| crystal | case | theory | gallium–fluorine distance for the bond that the reaction cleaves [Å] | Ga-F MBO (bond broken on reaction) | zinc–carbon distance for the bond that the reaction cleaves [Å] | Zn-C MBO (bond broken on reaction) | distance between the Ga and C atoms that become bonded in the reaction [Å] | Mayer bond index of the Ga-C bond that the reaction creates |
|---|---|---|---|---|---|---|---|---|
| intermediate in the gas-phase exchange of ligands between Ga(C2H5)2F and Zn(C2H5)2 to give Ga(C2H5)3 and Zn(C2H5)F | S = 0, new bonds formed and old bonds not yet broken | ωB97X-D3(BJ) | 1.94 | 0.46 | 2.14 | 0.56 | 2.23 | 0.45 |